Calculated properties

triclinic cesium nickel palladium sulfide Cs2NiPd29S4 in #1 / r²SCAN / atomic volume: 18.3 Å^3/atom
cubic intermetallic Y8Rh3Pd21 in #225, interstitial C atom (C_i) / r²SCAN / C–host binding energy for a single guest atom: 1.87 eV / volume occupied by a single inserted C atom: 3.4 Å3 / change in total magnetic moment of the cell on adding one C atom: 3.25 μB